Within transition-state theory on RPBE//r2SCAN+rVV10, the reaction O-H* + O-Ta(OEt)4* → (O)2Ta(OEt)3* + EtOH (later ligand exchange; following O-H* + Ta(OEt)5 → O-Ta(OEt)4* + EtOH; the grafted Ta is bonded to one O and one OH of the surface) on a-SiO2 (4.1 OH/nm²) (1.45 nm² surface cell) (remark: r2SCAN+rVV10 missed its lab check on barriers; one patch of a glass that a learned potential made) is found to have a lg(k/s⁻¹) for passage through the transition state at 100 °C of 6.0, a lg(k/s⁻¹) for passage through the transition state at 200 °C of 7.5, a lg(k/s⁻¹) for passage through the transition state at 300 °C of 8.5 and a lg(k/s⁻¹) for passage through the transition state at 400 °C of 9.2.

Within transition-state theory on RPBE//r2SCAN+rVV10, the etch step (*N)2(*NH)SiF + HF(g) + NH3(g) → (*N)2SiF2···*NH2 + NH3(g) (HF adding across the Si-N back bond (to *NH), with NH3 as the proton's relay) on β-Si3N4(0001) with 6.0 OH and 6.0 NH per nm² (1.50 nm² cell) (remark: r2SCAN+rVV10 missed its lab check on barriers; a lower path may exist; the surface is metastable, as it has a lower form) is found to have a log10 k_ads→TS (s⁻¹) at 25 °C, adsorbed state as reactant of -19.7, a log10 k_ads→TS (s⁻¹) at 250 °C, adsorbed state as reactant of -5.9 and a log10 k_ads→TS (s⁻¹) at 600 °C, adsorbed state as reactant of 1.5.

The etch step *Al + *OH + HBr(g) → *Al-Br + H2O(g) (HBr turning OH into H2O) on alpha-Al2O3(0001) bearing 5.1 terminal OH/nm² and 5.1 bridging OH/nm² (1.37 nm² supercell) was studied in transition-state theory on r2SCAN+rVV10 (remark: not checked against measurements; a barrierless path may exist; a higher saddle may lie on the way; other bonds change too; the products lie above the transition state; the saddle covers only a later part of the step), where its log₁₀ k at 25 °C (barrier crossing from the start of the path, k in s⁻¹) equals 10.1, its log₁₀ k at 250 °C (barrier crossing from the start of the path, k in s⁻¹) equals 11.0 and its log₁₀ k at 600 °C (barrier crossing from the start of the path, k in s⁻¹) equals 11.5.

The reaction SiHCl2* → SiHCl* + Cl* (decomposition of an adsorbed fragment; the group's Cl moves to a surface Ge atom that is three or more bonds from its site, and its Si atom bonds to a surface Ge atom that is two bonds from its site) at the two atoms of one dimer (Ge-SiHCl2 and Ge-H) on otherwise clean Ge(001)-2×1 (2.56 nm² cell) was studied in transition-state theory on rev-vdW-DF2//r2SCAN+rVV10 (remark: r2SCAN+rVV10 missed its lab check on barriers; a state with two lone dangling bonds may have a lower, spin-polarized form; the reference surface relaxed to a lower form), where its log10[k(300 °C)/s⁻¹] equals 3.7, its log10[k(400 °C)/s⁻¹] equals 5.1 and its log10[k(500 °C)/s⁻¹] equals 6.1.

The reaction H* + H* → H2(g) (recombinative desorption) at two top atoms that face each other across a trough (In-H and P-H) on InP (110) surface, otherwise clean (surface cell area 1.47 nm²) was studied in transition-state theory on ωB97M-V//r2SCAN+rVV10 (remark: r2SCAN+rVV10 missed its lab check on barriers), where its log10[k(400 °C)/s⁻¹] equals 5.1, its log10[k(550 °C)/s⁻¹] equals 6.5 and its log10[k(700 °C)/s⁻¹] equals 7.5.

Within transition-state theory on r2SCAN+rVV10, the etch step (*C)2Si(OH)2 + H2O(g) + H2O(g) → (*C)Si(OH)3 + *CH + H2O(g) (H2O breaking the Si-C back bond, with a second H2O as the proton's relay; once the site has reacted with 1 H2O) on 4H-SiC(0001), with one H on each top Si atom (0.98 nm² cell) (remark: this method missed its lab check on barriers; a higher saddle may lie on the way; on the hexagonally stacked one of this polytype's two terraces) is found to have a log10 of the elementary-step rate constant in s⁻¹ from the adsorbed state at T = 25 °C of -34.8, a log10 of the elementary-step rate constant in s⁻¹ from the adsorbed state at T = 250 °C of -15.4 and a log10 of the elementary-step rate constant in s⁻¹ from the adsorbed state at T = 600 °C of -5.2.

The reaction WF6 → WF5* + F* (dissociative adsorption) on bare monoclinic HfO2(-111) (1.31 nm² cell) was studied in transition-state theory on RPBE//r2SCAN+rVV10 (remark: r2SCAN+rVV10 missed its lab check on barriers), where its log10 k_ads→TS (k in s⁻¹) at 100 °C equals 9.1, its log10 k_ads→TS (k in s⁻¹) at 200 °C equals 9.9, its log10 k_ads→TS (k in s⁻¹) at 300 °C equals 10.4 and its log10 k_ads→TS (k in s⁻¹) at 400 °C equals 10.7.

Within transition-state theory on HSE06-D3(BJ)//r2SCAN+rVV10, the reaction CH3* + H* → CH4(g) (recombinative desorption) at two neighbouring rebonded atoms at a step's foot (Si-CH3 and Ge-H) on otherwise hydrogen-covered silicon (001)-(2×1) surface with SB steps in the rebonded configuration (surface cell area 4.73 nm²) (remark: r2SCAN+rVV10 missed its lab check on barriers; a state with two lone dangling bonds may have a lower, spin-polarized form) is found to have a log10[k(400 °C)/s⁻¹] of -6.8, a log10[k(600 °C)/s⁻¹] of -2.2, a log10[k(800 °C)/s⁻¹] of 0.7 and a log10[k(1000 °C)/s⁻¹] of 2.7.

The reaction O-Zr(C5H5)(NMe2)2* + O3 → O-Zr(C5H5)(NMe2)(NMeCH2-OOOH)* (oxidant's insertion; following O-H* + ZrCp(NMe2)3 → O-Zr(C5H5)(NMe2)2* + HNMe2; the grafted Zr is bonded to two O of the surface) on hydroxylated m-ZrO2(-111) (4.5 bridging OH nm⁻²) (surface cell area 1.33 nm²) was studied in transition-state theory on RPBE//r2SCAN+rVV10 (remark: not checked against measurements; a barrierless path may exist; a lower path may exist; a spin crossing wasn't calculated; an electron probably moves on adsorption; one determinant describes ozone poorly; other bonds change too; the surface has already gained unpaired spins), where its log10 k_ads→TS (k in s⁻¹) at 100 °C equals 4.7 and its log10 k_ads→TS (k in s⁻¹) at 200 °C equals 6.4.

The reaction O-H* + O-InMe2* → (O)2InMe* + CH4 (later ligand exchange; following O-H* + InMe3 → O-InMe2* + CH4; the grafted In is bonded to one O and one OH of the surface) on Si(100)-(2×1), with one OH and one H on each dimer, and every OH on the same side of the row (1.18 nm² cell) was studied in transition-state theory on HSE06-D3(BJ)//r2SCAN+rVV10 with a ωB97M-V cluster correction (remark: r2SCAN+rVV10 missed its lab check on barriers), where its lg(k/s⁻¹) for passage through the transition state at 100 °C equals -3.2, its lg(k/s⁻¹) for passage through the transition state at 200 °C equals 0.1, its lg(k/s⁻¹) for passage through the transition state at 300 °C equals 2.3 and its lg(k/s⁻¹) for passage through the transition state at 400 °C equals 3.8.